GeSiC (Imm2, #44)
functional: GFN1-xTB (tight binding)
V/N: 15 Å³ per atom

BeSr2Sb2 (Cmc21, #36)
functional: PET-OMat-S (machine-learned potential)
V/N: 32 Å³ per atom